Simulation summary

Task: estimate the r2SCAN+D3(BJ) result for C2H8ClNOGe in P-1 (at 1.5 GPa).
Answer: conduction-band effective mass 1.12 m_0

Task: estimate the r²SCAN result for Pb4SrTe5 in R-3m (-1.6% biaxial strain parallel to (0001)).
Answer: conduction-band effective mass 0.20 m_0

Q: What does r²SCAN give for InGa4PAs4 in R3m?
A: The conduction-band effective mass is 0.05 m_0.

Q: What does HSE give for Cs2KRbMg2Cd2Sb4 in Fmm2?
A: The conduction-band effective mass is 0.17 m_0.

Q: What does WC give for wolframite NiWO4?
A: The conduction-band effective mass is 0.85 m_0.

Q: What does GAM give for cadmoselite (CdSe) (shear strain of +6.75% between the [11-20] and [0001] directions)?
A: The conduction-band effective mass is 0.06 m_0.
As measured, unstrained CdSe (P63mc) has an electron mass of 0.13 m_e (at Γ).

Q: What does GGA-PBEsol give for Sc3In2Al2N7 in R3m?
A: The conduction-band effective mass is 0.43 m_0.

Q: What does HSE06+D3(BJ) give for C6H8Al2O4 in P-1 (+2% uniaxial strain along [001])?
A: The conduction-band effective mass is 0.77 m_0.

Q: What does r2SCAN+rVV10 give for ZnGaAlS4 in I-4 (-2.4% biaxial strain parallel to (001)) (remark: doubtful)?
A: The conduction-band effective mass is 0.30 m_0.

Q: What does GGA-PBEsol give for delafossite ScCuO2 in R-3m (+4.5% biaxial strain parallel to (11-20)) (remark: doubtful)?
A: The conduction-band effective mass is 0.67 m_0.

Task: estimate the LMBJ result for beta-SnS in Cmcm (-2% biaxial strain parallel to (010)).
Answer: conduction-band effective mass 0.29 m_0
When unstrained SnS (Pnma) is measured, the electron mass is 0.45 m_e (density-of-states, approximate).

Task: estimate the r²SCAN result for ilmenite-type ZnSnO3 in R-3 (-0.5% uniaxial strain along [0001]).
Answer: conduction-band effective mass 0.22 m_0